First-principles data

crystal & case & functional & remark & IE from the bulk valence band edge (two-face mean) [eV] \\
\hline
a free-standing (001) film of 6 cation layers cut from tetragonal (P42/nmc) ZrO2 & indexed on a 3.6 × 3.6 × 5.2 Å cell, at +3% biaxial strain, bare, held to its symmetry & HSE06 on r2SCAN+rVV10 geometries & this method missed its lab check; keeps its phase only while its symmetry is held; the k-mesh can miss a band edge & 8.42 \\